At the PBEsol level, LiHgC12 [P6/mmm] (on the lattice of LiZnC12) (remark: doubtful) shows an average nearest-neighbor distance at the 12-coordinate Hg site of 3.592 Å.

At the PBEsol level, Mg5Hg [P2/m] shows an average nearest-neighbor distance at the 12-coordinate Hg site of 3.121 Å.